Simulation summary

rhombohedral TiZrNiCoO6 in R3 | LDA (remark: doubtful: it includes the strain energy of another functional's geometry) | energy relative to the composition-weighted average of CoNiTi2O6 and CoNiZr2O6 in their R3 forms -0.819 meV per atom
monoclinic Sn2Si3Ge5 in Cm, Sb(Ge) center (site 2 of 5), 1/15 substitution | PBEsol (remark: doubtful) | substitution energy E_sub 0.57 eV
trigonal HgCdS2 (11-20) in P3m1, slab thickness = 4.2 Å | PBE | electron affinity 3.92 eV
diamond-cubic Ge, Cu(i)^0 center, 32-atom supercell | r2SCAN+rVV10 | theoretical highest occupied to lowest unoccupied eigenvalue gap 0.000 eV
trigonal ZnMgSe2 in P3m1, Zn(i)^0 center, 36-atom supercell | HSE06@PBE | theoretical largest energy gap near the Fermi level 0.842 eV
tetragonal Sr2SeS in P4/mmm, P(Se) center, 1/8 substitution | PBE | unit cell dimension a 4.372 Å | c-axis lattice parameter 6.185 Å | average distance from the dopant site to its 6 nearest neighbors 3.073 Å | relative change in volume per atom -0.202 %
monoclinic RbCs3As4O8 in Pm | PBE+D3(BJ) | mean atomic volume 21.5 Å3/atom
orthorhombic AlIn4Sb5 (100) in Imm2, slab thickness = 4.6 Å | PBEsol | average nearest-neighbor distance ⟨d_NN⟩ 2.727 Å | extent of the slab's atomic coordinates along the surface normal 3.051 Å | shortest interatomic contact 2.626 Å
rhombohedral MoVC2 (10-10) in R-3m, slab thickness = 5.2 Å | PET-OMAD-S (machine-learned potential) | surface energy 2.93 J m-2
rhombohedral ZnSiCS in R3m, 2D sheet, thickness of 5 layers | PBE+D3(BJ) | average nearest-neighbor distance ⟨d_NN⟩ 1.954 Å | distance between the outermost atomic planes 26.77 Å | mean layer spacing 5.898 Å
tetragonal HfCo2Si2 in I4/mmm, V(Hf)^0 center, vs. pure elements, 25 atoms/cell | LDA (remark: doubtful: it includes the strain energy of another functional's geometry) | energy of formation 4.40 eV
monoclinic GeSi5 in P2/m, Al(Ge) center, 1/4 substitution | r²SCAN (remark: doubtful: it includes the strain energy of another functional's geometry) | substitution energy E_sub 0.83 eV
hexagonal NbTaCN in P6_3mc, C(N)^0 center, 32-atom supercell at -0.8% (0001) epitaxial strain | PBEsol | average outward displacement of the defect's nearest neighbors -0.014 Å | largest displacement magnitude among host-lattice atoms 0.016 Å
W2Mo2Se7Te in Pm, sheet, 1 layer | HSEsol | theoretical E_g 2.03 eV
Ti2RuCu in P4/mmm, (110) surface, 8.6 Å film | r²SCAN | density of electronic states g(E) within roughly 0.2 eV on either side of the Fermi level 0.836 states/eV per atom
tetragonal Cu2SrAs2 in I4/mmm | SevenNet-0 (machine-learned potential) | mean atomic volume 19.4 Å3/atom
trigonal In3NAs2 in P3m1 | PBE | density of electronic states g(E) within roughly 0.2 eV on either side of the Fermi level 0.130 states/eV per atom
rhombohedral GaInPSb (11-20) in R3m, slab thickness = 6.4 Å | LDA | ionisation energy 5.10 eV
CaCH2O3Cl in C2/m, neutral C vacancy, 32-atom cell, from the pure elements | PET-OMat-S (machine-learned potential) | energy of formation 3.14 eV
SiGe7 in P-43m, P substituting for Ge (next to 4 Ge), 1 in 56 | PET-OMat-S (machine-learned potential) | substitution energy E_sub 0.15 eV
trigonal SnGe2SeTe2 (010) in P3m1, slab thickness = 4.2 Å | vdW-DF | ionisation energy 4.76 eV
monoclinic Ni4ReMo (100) in C2/m, slab thickness = 11.5 Å | PBEsol | density of electronic states g(E) within roughly 0.2 eV on either side of the Fermi level 0.982 states/eV per atom
2H-AlP (10-10), slab thickness = 6.7 Å | AM05 | electron affinity 3.88 eV
cubic CuCr3N in Pm-3m | r²SCAN (remark: doubtful: the average over energy may be far from the value at the Fermi level itself, and can even change the other way) | density of electronic states g(E) within roughly 0.4 eV on either side of the Fermi level 1.116 states/eV per atom